At the PBEsol+DMFT level, hexagonal Cl3CsV (remark: not the ground state) shows a highest long-lived on-site d-electron moment in the paramagnetic (PM) phase of 2.951 Bohr magnetons and a largest instantaneous d-electron local moment of 3.026 Bohr magnetons.
According to PBEsol+DMFT, AlRuGa in Pmmm has a highest long-lived on-site d-electron moment in the paramagnetic (PM) phase of 0.050 Bohr magnetons, a largest instantaneous d-electron local moment of 1.398 Bohr magnetons and a mass enhancement factor of 1.085.
According to PBEsol+DMFT, SbTaTi in I4/mmm (+5.4% [001]/[110] shear strain) has a highest long-lived on-site d-electron moment in the paramagnetic (PM) phase of 0.234 Bohr magnetons, a largest instantaneous d-electron local moment of 1.690 Bohr magnetons and a mass enhancement factor of 1.223.
At the PBEsol+DMFT level, Mo2N3Ti2 in I4/mmm shows a highest long-lived on-site d-electron moment in the paramagnetic (PM) phase of 0.038 Bohr magnetons, a largest instantaneous d-electron local moment of 1.720 Bohr magnetons and a mass enhancement factor of 1.154.
According to PBEsol+DMFT, Co3CrIr3V in P-6m2 has a highest long-lived on-site d-electron moment in the paramagnetic (PM) phase of 0.558 Bohr magnetons, a largest instantaneous d-electron local moment of 2.204 Bohr magnetons and a mass enhancement factor of 1.577.
At the PBEsol+DMFT level, Nb3Pd in Pm-3n shows a highest long-lived on-site d-electron moment in the paramagnetic (PM) phase of 0.160 Bohr magnetons, a largest instantaneous d-electron local moment of 1.756 Bohr magnetons and a mass enhancement factor of 1.153.
At the PBEsol+DMFT level, CN4Ta3Ti2 in P3m1 shows a highest long-lived on-site d-electron moment in the paramagnetic (PM) phase of 0.240 Bohr magnetons, a largest instantaneous d-electron local moment of 1.444 Bohr magnetons and a mass enhancement factor of 1.188.
According to PBEsol+DMFT, CN4Nb2Ta3 in P-6m2 has a highest long-lived on-site d-electron moment in the paramagnetic (PM) phase of 0.072 Bohr magnetons, a largest instantaneous d-electron local moment of 1.624 Bohr magnetons and a mass enhancement factor of 1.058.
According to PBEsol+DMFT, As4FeIr3Rb2 in C222 has a highest long-lived on-site d-electron moment in the paramagnetic (PM) phase of 0.071 Bohr magnetons, a largest instantaneous d-electron local moment of 1.686 Bohr magnetons and a mass enhancement factor of 1.120.
At the PBEsol+DMFT level, Ag2MgNi3 in P-3m1 shows a highest long-lived on-site d-electron moment in the paramagnetic (PM) phase of 0.198 Bohr magnetons, a largest instantaneous d-electron local moment of 0.955 Bohr magnetons and a mass enhancement factor of 1.764.
At the PBEsol+DMFT level, hexagonal GeMn3 in P6_3/mmc (+1.2% biaxial strain parallel to (11-20)) shows a highest long-lived on-site d-electron moment in the paramagnetic (PM) phase of 3.207 Bohr magnetons and a largest instantaneous d-electron local moment of 3.451 Bohr magnetons.
According to PBEsol+DMFT, CN3Nb2V2 in P3m1 has a highest long-lived on-site d-electron moment in the paramagnetic (PM) phase of 0.228 Bohr magnetons, a largest instantaneous d-electron local moment of 1.725 Bohr magnetons and a mass enhancement factor of 1.208.
At the PBEsol+DMFT level, FeP2RhSr in I-4m2 shows a highest long-lived on-site d-electron moment in the paramagnetic (PM) phase of 0.219 Bohr magnetons, a largest instantaneous d-electron local moment of 1.737 Bohr magnetons and a mass enhancement factor of 1.211.
At the PBEsol+DMFT level, C3Si2Ti in P3m1 shows a highest long-lived on-site d-electron moment in the paramagnetic (PM) phase of 0.035 Bohr magnetons and a largest instantaneous d-electron local moment of 1.464 Bohr magnetons.
According to PBEsol+DMFT, K2O6RuSc in Amm2 has a highest long-lived on-site d-electron moment in the paramagnetic (PM) phase of 0.398 Bohr magnetons, a largest instantaneous d-electron local moment of 1.692 Bohr magnetons and a mass enhancement factor of 1.076.
At the PBEsol+DMFT level, ZrTa2Ru in P4mm shows a highest long-lived on-site d-electron moment in the paramagnetic (PM) phase of 0.055 Bohr magnetons, a largest instantaneous d-electron local moment of 1.498 Bohr magnetons and a mass enhancement factor of 1.030.